Computed values

SnSi3O8 (P2/m), -1.6% biaxial strain in the (001) plane
functional: DFT (PBEsol)
hole eff. mass (directional harmonic avg.): 1.422 m_0
strain energy per atom: 6.369 meV atom⁻¹
average in-plane stress (σxx + σyy)/2 (tensile > 0): -6.896 GPa

ZrSnO4 (P-4m2)
functional: rigid-ion Morse (force field)
remark: doubtful
atomic volume: 11 Å³ per atom